Computed values

crystal  space group  case  observed  method  remark  static relative permittivity
A-type yttrium(III) oxide  -  +3.6% shear strain between [0001] and [11-20]  unstrained Y2O3 (Ia-3): static permittivity = 15 (approximate value)  r²SCAN+D3(BJ)  -  18.1
CsLiTeCl6  P312  -  -  DFT (PBEsol)  -  8.4
Ti2SiGeO8  I-4m2  -  -  r²SCAN+D3(BJ)-ATM  -  31.4
InAl3P3As  P3m1  -  -  DFT (PBEsol)  -  11.4
SrNbF7  P21/m  -  -  r2SCAN meta-GGA  -  8.8
HgZn3Te4  P-43m  -  -  DFT (PBEsol)  doubtful: two programs disagree under PBEsol  14.1
Ba2AlGa3O8  P1  -  -  r2SCAN meta-GGA  -  12.1
Bi5SbWO12  P1  -  -  DFT (PBEsol)  -  47.5
Mg3CdTeS3  R3m  -  -  DFT (PBEsol)  -  7.9
CaPbS2  C2/m  -  -  DFT (PBEsol)  -  27.9
InAl3PAs3  Pmm2  -3% uniaxial strain along [010]  -  r²SCAN+D3(BJ)-ATM  -  10.8
strontium aluminum niobate  Fm-3m  -1% biaxial strain in the (110) plane  unstrained Sr2AlNbO6 (Fm-3m): static permittivity = 19 (ceramic, at 8.3 GHz, sintered in oxygen)  r2SCAN meta-GGA  -  24.1
Zn4Si3GeN8  P1  -  -  r2SCAN meta-GGA  -  9.5
RbGaH4  F-43m  +1% biaxial strain in the (111) plane  -  DFT (PBEsol)  -  5.9
CsRbPbZn2S4  Cm  -  -  r2SCAN meta-GGA  -  16.9
Li2CdSnS4  I-42m  -  -  DFT (PBEsol)  -  8.3